Computed values

r2SCAN on r2SCAN+rVV10 geometries run on OH-terminated m-HfO₂(-111) (terminal OH: 2.3 nm⁻², bridging OH: 2.3 nm⁻²), surface O atom (bonded to 3 Hf, and to Hf of the adsorbate; 1.1 Å below the adsorbate-free surface's top heavy atom) beside intact adsorbed Hf(OtBu)4, surface concentration Γ = 0.57 nm⁻² finished: Bader charge of O (ground state) = -1.36 e, Bader charge of O (with the core hole, counting its charge) = -0.82 e
rev-vdW-DF2 run on CH3CHOH adsorbed on Mo(110) precovered with 5.3 I per nm², 1.12 nm² cell (remark: the layer rearranges into a higher form than its reference, and a lower one may exist) finished: net Bader charge on the adsorbate = -0.52 e, work function change on adsorption = -0.19 eV, highest harmonic wavenumber of the adsorbate = 3464 cm-1
r2SCAN ΔSCF run on α-Al2O3 (R-3c), Ga on Al's site next to Ge on Al's site, charge +1, atom: O with 2 Al at 1.87 to 1.89 Å, 1 Ge at 1.95 Å and 1 Ga at 2.10 Å, 2.0 Å from the defect (remark: such values missed their lab check) finished: core-level O 1s binding-energy shift (relative to the perfect crystal) = 0.59 eV, initial-state part of the O 1s shift (relative to the perfect crystal) = 1.01 eV, final-state (screening) part of the O 1s shift (relative to the perfect crystal) = -0.42 eV
DFT-r2SCAN run on amorphous oxide with a metal composition of In:Ga:Zn = 3:2:1, O atom (bonded to 2 In and 1 Ga; 3.81 Å from the defect) at an O vacancy holding two H (charge 0; as two H on metals; the missing O was bonded to 1 In, 1 Ga and 1 Zn; nearest metals Ga at 1.8 Å, Zn at 1.9 Å, In at 2.2 Å, Ga at 3.2 Å and Ga at 3.5 Å) (remark: such values missed their lab check; a learned potential made the glass) finished: quadrupole coupling C_Q of ¹⁷O = 4.68 MHz, field-gradient asymmetry η = 0.31
DFT-HSE06 run on wurtzite aluminum nitride (#186), aluminum-site chromium (Cr_Al), charge +2, spin 1/2, about Cs symmetry, nucleus: Cr with 4 N at 1.79 to 1.81 Å, part of the defect and with the most spin (remark: transition-metal guests' couplings missed their lab check; the orbital term is left out, and may be large) finished: isotropic ⁵³Cr hyperfine coupling a = 18.6 MHz, axial ⁵³Cr hyperfine coupling b (A∥ = a + 2b) = 25.0 MHz
DFT-PBEsol run on Cu (Fm-3m), ordered alloy with Mn on 1 of 16 Cu sites, neutral Cu15Mn cell of symmetry Im-3m, in tension along [110], other stresses relaxed finished: true tensile stress (at 1% tensile strain) = 1.45 GPa, true tensile stress (at 2.5% tensile strain) = 3.19 GPa, true tensile stress (at 5% tensile strain) = 4.95 GPa, true tensile stress (at 6.2% tensile strain) = 5.31 GPa, true tensile stress (at 7.5% tensile strain) = 5.39 GPa, true tensile stress (at 8.1% tensile strain) = 5.35 GPa
LAK on r2SCAN geometries run on amorphous In-Ga-Zn oxide (In:Ga:Zn = 1:4:1), Ga atom (bonded to 5 O at 1.88 to 2.12 Å), defect-free, quenched sample 4 (remark: such values missed their lab check; a learned potential made the glass; the sign means little, as η is near 1) finished: quadrupole coupling C_Q of ⁷¹Ga = -10.0 MHz
HISS run on zinc-blende ZnS (#216), hydrogen interstitial defect (Hᵢ), net magnetization 0 μB (q = +1), 1 μB (q = 0) (remark: a lower electronic state was found; one charge is never the lowest (negative U); one vibration describes it poorly; such barriers missed their lab check, and real ones can be far lower) finished: classical capture barrier from the configuration-coordinate curves (hole capture at charge 0) = 0.14 eV
DFT-HSE06 run on 2H-MoS2 (P63/mmc), Hf on Mo's site (remark: spin-orbit coupling matters here, and is left out; less sure for a partly filled d or f shell) finished: transition level below conduction band (-1/-2) = 0.63 eV
HSE06 ΔSCF on r2SCAN+rVV10 geometries run on hydroxylated (111) surface of bixbyite-type Y₂O₃ with a bridging OH coverage of 3.1 nm⁻², surface Y atom (bonded to 5 O, and to O of the adsorbate; 1.5 Å below the adsorbate-free surface's top heavy atom) beside reacted HCOOH (split into CHO2 (on Y) and H (on O)), surface concentration Γ = 0.52 nm⁻² (remark: its lab check passed, but had no case like this; other products may be lower; less sure for a transition metal in a compound) finished: core-level Y 3d5/2 binding-energy shift (relative to the substrate's own line) = 0.54 eV
HSE06 on r2SCAN geometries run on BAs (F-43m) with Si on 3.12% of the B sites (1.1×10²¹ cm⁻³), periodic array of neutral dopants, at the undoped r2SCAN lattice, no spin-orbit coupling (remark: not checked against measurements) finished: Fermi level above the conduction band edge (undoped host with as many electrons in rigid bands) = 0.307 eV, density of states at the Fermi level (undoped host with as many electrons in rigid bands) = 6.7e+21 per eV per cm³
ωB97X-D3(BJ) run on the transition state of the gas-phase ligand exchange RuCl4 + GeH4 → RuHCl3 + GeH3Cl, singlet path (remark: spin-contaminated) finished: Ru-Cl distance (breaking bond) = 2.32 Å, Ru-Cl Mayer bond order (breaking bond) = 0.90, Ge-H distance (breaking bond) = 1.78 Å, Ge-H Mayer bond order (breaking bond) = 0.31, Ru-H distance (forming bond) = 1.60 Å, Ru-H Mayer bond order (forming bond) = 0.63
DFT-r2SCAN run on interstitially incorporated Ca in amorphous Si₂N₂O, Fermi energy at midgap (remark: not checked against measurements; a learned potential made the glass; no lower charge was tried; the guest binds to a flaw of the glass in some cells) finished: most stable charge state = 0.00 e
HSE06 on r2SCAN geometries run on amorphous Ga-Zn oxide (Ga:Zn = 2:1), Zn atom (neighbours O at 1.97, 1.97, 2.10 and 2.10 Å; nearest metal Ga at 2.84 Å; 3.76 Å from the defect) at an O vacancy holding one H (charge 0; as H on metal; the missing O was bonded to 2 Ga and 1 Zn; nearest metals Zn at 1.7 Å, Ga at 1.8 Å, Ga at 2.2 Å, Zn at 3.8 Å and Zn at 3.8 Å) (remark: a learned potential made the glass; the structure isn't a minimum in HSE06; it may ionize in a larger cell; this form is never the stable one in HSE06) finished: net s spin on the atom (in its PAW sphere) = 0.007 electrons, net p spin on the atom (in its PAW sphere) = 0.002 electrons, net d spin on the atom (in its PAW sphere) = 0.003 electrons
HSE06 (relaxed in HSE06) run on substitutional F on the O site in amorphous In-Zn-O (In:Zn = 1:1), where the host O atom was bonded to Zn at 1.93, 1.95 and 2.18 Å and to In at 2.05 Å (remark: a learned potential made the glass; not checked against measurements; one site in one model) finished: Fermi level, counted upwards from the conduction band minimum, at which the ion takes two electrons and parts into a neutral O vacancy and a distant ion (charge +1) = 0.45 eV
DFT-r2SCAN run on amorphous Ga-Zn-O with Ga:Zn = 1:5, O atom (bonded to 1 Ga and 3 Zn; 3.62 Å from the defect) at interstitial H (charge -1; as H on metal; nearest metals Zn at 1.8 Å, Zn at 1.8 Å, Zn at 2.6 Å, Zn at 2.8 Å and Zn at 2.8 Å) (remark: not checked against measurements; a learned potential made the glass; usually not the lowest form at this charge; without the cell's charged background, about 0.2 eV higher per unit of positive charge; with the core hole its sign may differ) finished: initial-state O 1s binding-energy shift (relative to its element's mean in the defect-free film) = -0.27 eV, initial-state O 1s binding-energy shift (relative to the same atom without the defect) = -0.07 eV
PBE0-D3(BJ) on r2SCAN+rVV10 geometries run on glassy LaAlO₃, reaction La-O + H2 → La-H + H-O of one molecule with one La-O bond, at a representative 2.68 Å La–O bond, with the attacked La coordinated by 6 O, and the leaving O by 1 Al and 3 La at 92°, 100° and 141° to that bond (remark: not checked against measurements; a learned potential made the glass; other bonds change too; the search is unsure in glasses with a metal) finished: energy of the molecule beside the bond before it reacts (relative to the free gas and the empty glass) = 0.85 eV
harmonic transition-state theory on optB88-vdW//rev-vdW-DF2 run on reaction Rh(hfac)(CO)2* → Rh(CO)2* + hfac* on Rh(111) precovered with 5.7 NH per nm², 1.57 nm² cell, hfac: hexafluoroacetylacetonate (remark: the same calculation in rev-vdW-DF2 missed its lab check on clean surfaces' barriers; the barrier may be too high, as the path starts above the reactants' lowest state; may be too fast, as any rise to the separated fragments isn't counted) finished: log10 of the forward rate constant in s⁻¹ (200 °C) = -12.5, log10 of the forward rate constant in s⁻¹ (300 °C) = -8.0, log10 of the forward rate constant in s⁻¹ (400 °C) = -4.7, log10 of the reaction probability per collision from the gas (300 °C, if the layer doesn't block it) = -1.4
HSE06 on r2SCAN geometries run on amorphous oxide with a metal composition of In:Ga:Zn = 2:1:2, O atom (neighbours Zn at 1.89 Å (which has 3 O), In at 2.05 Å (5 O), In at 2.13 Å (5 O); H at 2.23 Å; 1.83 Å from the defect) at an O vacancy with one H 3.5 Å away (charge -1; as H on metal; the missing O was bonded to 1 In, 1 Ga and 1 Zn; the metals nearest to the vacant site are Zn at 1.7 Å, In at 1.9 Å, In at 2.4 Å, Zn at 3.3 Å and In at 3.4 Å) (remark: such values missed their lab check; a learned potential made the glass; it may ionize in a larger cell; metals trap two of the electrons, and in HSE06 such forms are almost never as stable as charge +1) finished: quadrupole coupling C_Q of ¹⁷O = 3.44 MHz, field-gradient asymmetry η = 0.43
r2SCAN+rVV10 run on hydroxylated α-cristobalite SiO₂(101) (single silanols, 4.9 OH/nm²), loss peak (mostly the O-H stretch of weakly hydrogen-bonded OH bonded to Si; the lower in wavenumber of 2 such) in the infrared difference spectrum (after less before, reacting groups only, field normal to the surface, 20 cm-1 line width) of the step O-HfCl3* + Me2NNH2 → O-HfCl2(NHNMe2)* + HCl (earlier: HfCl4 binds at O-H and loses Cl as HCl), lateral cell size 1.6 nm² (remark: not checked against measurements; the product may have lower forms) finished: infrared intensity lost (per cell, as that of one line of the same height) = 28 km/mol
r2SCAN ΔSCF on r2SCAN+rVV10 geometries run on pristine Ti(0001), C atom (in C5H7O; bonded to 2 C and O, and to 2 Ti of the surface) of reacted acetylacetone (enol) (split into C5H7O (on Ti), O (on Ti) and H (on Ti)), surface concentration Γ = 0.84 nm⁻² (remark: its lab check passed, but had no case like this; other products may be lower) finished: core-level C 1s binding energy (from the Fermi level, calibrated to one measured line) = 285.49 eV
r2SCAN on r2SCAN+rVV10 geometries run on bare Ru(0001), intact adsorbed Hf(OtBu)4, coverage 0.63 per nm² finished: work function with the adsorbate = 3.46 eV
r2SCAN with a full core hole run on amorphous In-Ga-O with In:Ga = 1:2, O atom (neighbours Ga at 1.89 Å (which has 5 O), Ga at 2.07 Å (5 O), In at 2.09 Å (5 O), In at 2.22 Å (6 O); 3.97 Å from the defect) at an O vacancy (charge +2; the missing O was bonded to 2 In and 1 Ga; nearest metals Ga at 2.1 Å, In at 2.4 Å, In at 2.7 Å, Ga at 3.0 Å and Ga at 3.4 Å), spectrum broadened by 1 eV, photon energies calibrated using the experimental ZnO peak (remark: not checked against measurements; a learned potential made the glass) finished: peak cross-section of the O K-edge absorption (1st of 3 peaks) = 1.16 Mb, peak cross-section of the O K-edge absorption (2nd of 3 peaks) = 0.78 Mb, peak cross-section of the O K-edge absorption (3rd of 3 peaks) = 0.42 Mb
HSE06 on r2SCAN geometries run on isolated La atom dissolved in compacted a-SiO₂, averaged over the lowest-energy site in each cell (remark: not checked against measurements; the glass is a bond-switching model; charge or spin leaves the guest in some cells) finished: transition level above valence band (+1/0) = 6.03 eV